{"formula": "Gd3Ag2Al", "sg": "P4/mmm, #123", "xc": "hybrid DFT (HSE06)", "total magnetic moment per atom [μB per atom]": 3.71}
{"formula": "Ag3PdNi", "sg": "P2/m, #10", "xc": "DFT (LDA)", "total magnetic moment per atom [μB per atom]": 0.00}
{"formula": "CaPtMnSi2", "sg": "I-4m2, #119", "xc": "PBEsol+SOC", "total magnetic moment per atom [μB per atom]": 0.53}
{"formula": "FeNi2Te4", "sg": "C2/m, #12", "case": "biaxially strained by +3% in the (001) plane, cell otherwise fixed", "xc": "BLYP", "total magnetic moment per atom [μB per atom]": 0.29}